Calculated properties

ZrTi4N6 (space group Cmcm) / DFT (r2SCAN) / permittivity at 633 nm (ε1) 5.7 / permittivity at 633 nm (ε2) 2.6
Sc2PtGa8 (space group P4/mmm, No. 123) / DFT (r2SCAN) / formation energy -0.54 eV per atom
Ba6In2N (space group Fm-3m) / DFT (r2SCAN) / shear modulus 10.2 GPa / Young's modulus 26.3 GPa / Poisson ratio 0.28 / density 4.89 g/cm³ / hydrostatic bulk modulus 20.1 GPa / universal anisotropy index 1.0
Fr3MoF7 (space group P4/mbm, No. 127) / r2SCAN+U / energy above hull 0.0 meV/atom / density 6.11 g/cm³ / formation energy with spin-orbit coupling -2.938 eV/atom